Computed values

| Compound | Space group | Case | Theory | Remark | E_form [eV atom⁻¹] |
|---|---|---|---|---|---|
| A15 Nb3Ir | - | - | AM05 | doubtful: it includes the strain energy of another functional's geometry | -0.40 |
| Nb2Mo4IrPt | Pm | - | r2SCAN | - | -0.23 |
| ordered Mg0.375Zn0.625O | Pm | 54% unlike-species pairs, Pm ordering | PBEsol | - | -1.95 |
| chalcopyrite LiInTe2 | - | - | revPBE | - | -0.67 |
| Cs2NaNi3F12 | C2/m | - | PBE+U | - | -2.37 |
| InGaTe2 | I4/mcm | - | PET-MAD-S 1.6 (machine-learned potential) | - | -0.37 |
| ordered SrHf0.5Zr0.5O3 | P4/mcc | - | PBEsol | doubtful: it includes the strain energy of another functional's geometry | -3.45 |
| Mo2ZrN3 | P-3m1 | - | PET-MAD-S 1.6 (machine-learned potential) | - | -0.80 |